DFT results

[r2SCAN+rVV10] θ-TaN(0001), with a full layer of NH in the places of the next N, reaction N-Ta(NtBu)(NEt2)2* + H → N-Ta(NtBu)(NEt2)* + HNEt2 (ligand's removal by a hydrogen atom; following N-H* + Ta(NtBu)(NEt2)3 → N-Ta(NtBu)(NEt2)2* + HNEt2; the grafted Ta is bonded to one N of the surface), 0.89 nm² cell (remark: its electronic state is in doubt): difference in zero-point energy between the transition state and the separated reactants = 0.15 eV, ZPE shift of the initial-state adsorption energy (before reaction) = 0.20 eV, ΔE_ZPE of the overall reaction, from separated reactants to separated products = 0.30 eV